Calculated properties

r2SCAN meta-GGA predicts that Pb2GeO4 [Fddd] has an electron effective mass of 0.54 m₀.